Computed values

Calculations on the (10-10) face of TlNO₂ (thallous nitrite) [P3₁21] (thickness t = 6.4 Å) with MACE-MPA-0 (machine-learned potential) yield a surface energy of 0.1 J/m2.

With DFT-HSE06, we obtain for the (311) surface of L12 TiPt3 [Pm-3m] (7.1 Å film) (remark: doubtful: it includes the strain energy of another functional's geometry) a surface energy of 2.4 J/m2.

Calculations on the TiRhCoZn (110) surface [F-43m] (thickness t = 8.3 Å) with DFT-HSE06 (remark: doubtful: it includes the strain energy of another functional's geometry) yield a surface energy of 2.5 J/m2.

Calculations on the RuZn₄ (110) surface [I4/m] (thickness t = 13.2 Å) with DFT-HSE06 (remark: doubtful: it includes the strain energy of another functional's geometry) yield a surface energy of 1.0 J/m2.

With DFT-HSE06, we obtain for the ScHfRuCo (110) surface [P4mm] (thickness t = 8.9 Å) (remark: doubtful: it includes the strain energy of another functional's geometry) a surface energy of 2.3 J/m2.

Calculations on the V₂RhPd₂ (110) surface [I4/mmm] (thickness t = 7.6 Å) with PET-OMat-S (machine-learned potential) yield a surface energy of 2.1 J/m2.

With PET-OMAD-S (machine-learned potential), we obtain for the (11-20) surface of PdS [P63/mmc] (10.8 Å film) a surface energy of 0.6 J/m2.

With r2SCAN+rVV10, we obtain for the W₈Cr (110) surface [I4/mmm] (thickness t = 13.2 Å) a surface energy of 3.8 J/m2.